a Si dangling bond (backed by three N) near the interface of SiO2 on Si3N4, 2.0 Å into the amorphous Si3N4 from interface 1 by TASK (remark: one site in one model; the same calculation in HSE06 missed its lab check) -> defect level (0/-1) above EV of a-Si₃N₄ 2.61 eV